First-principles data

SrCaCu2 in Fm-3m | DFT-r2SCAN | theoretical electronic band gap: 0.00 eV
Ti4SnN2O in P-6m2 | DFT-PBEsol | intrinsic resistivity at 300 K: 27.6 μΩ cm
SnBiSe3 in R-3 | BEEF-vdW | lowest zone-centre optic mode frequency (negative when imaginary): 26.69 cm-1
tetragonal WO3 in P4/nmm | r2SCAN0 | theoretical electronic band gap: 2.79 eV; vs experimental value: WO3 (P21/c): band gap = 2.6 eV
GaSF in R3m | CHGNet 0.3.0+D3(BJ) (machine-learned potential) (remark: without LO-TO splitting) | highest phonon wavenumber at q = 0 (without LO–TO splitting): 598 cm-1
TiTa2Nb5 in I4/mmm | PET-OMat-S (machine-learned potential) | cell volume per atom: 18.1 Å^3/atom
NaBaLaBr6 in P3 | DFT-r2SCAN | cell volume per atom: 30.9 Å^3/atom
NaSrScF6 in P312 | PET-MAD-S 1.6 (machine-learned potential) | cell volume per atom: 15.4 Å^3/atom